Simulation summary

formula	theory	interatomic distance from molybdenum to the oxygen atom of the leaving ligand in the reactant [Å]	Wiberg-Mayer bond order to the leaving group (total)	relaxed force constant of the cleaved bond, before cleavage [N/m]	Q_Bader(L), L = leaving ligand, reactant geometry [e]	electronic dissociation energy to unrelaxed fragments [kJ mol⁻¹]
gas-phase reaction MoOBr3 → MoBr3 + O	PBE0-D3(BJ)	1.641	2.02	911	-0.73	610
gas-phase reaction MoOF4 → MoF4 + O	PBE0-D3(BJ)	1.636	2.00	984	-0.69	702